DFT results

* Mn3Pb (Pm-3m): r2SCAN+rVV10 (remark: not the ground state) density of states within about 0.2 eV of the Fermi level 1.135 states/eV per atom, mean Fermi velocity 3.151 10⁵ m/s, spin polarisation near the Fermi level -69.03 %, largest spin moment on one atom 4.031 μB
* orthorhombic Pb2HfGeO8 (Imm2): PET-OMat-S+D3(BJ) (machine-learned potential) shear modulus (Hill average) 61.63 GPa, Young's modulus (Hill average) 164.2 GPa, Poisson's ratio (Hill average) 0.332, longitudinal speed of sound in a polycrystal 5.312 km/s, transverse speed of sound in a polycrystal 2.666 km/s, elastic Debye temperature 381.9 K